r2SCAN on r2SCAN+rVV10 geometries predicts that a surface O atom (bonded to Si, and to Hf of the adsorbate; 0.4 Å below the adsorbate-free surface's top heavy atom) beside the adsorbed product of the step Hf-O-H* + TiCl4 → Hf-O-TiCl3* + HCl (earlier: HfCl4 binds at O-H and loses Cl as HCl, then H2O replaces the grafted group's Cl with OH, releasing HCl (three times)) on silanol-terminated SiO2 (α-cristobalite, (101) face) with 4.9 single ≡Si–OH sites per nm² (coverage 0.61 per nm²) (remark: the product may have lower forms) has a Bader charge of O (ground state) of -1.43 e and a Bader charge of O (with the core hole, counting its charge) of -0.82 e.